DFT results

According to HSE06 hybrid DFT, a Li substitutional on Te in α-TeO2 (P41212) (remark: this charge state isn't settled) has a d_min(Li–O), q = -1 of 1.88 Å, a lithium displacement from the lattice site in the -1 charge state of 0.33 Å, a d_min(Li–O), q = -3 of 1.90 Å and a lithium displacement from the lattice site in the -3 charge state of 0.33 Å.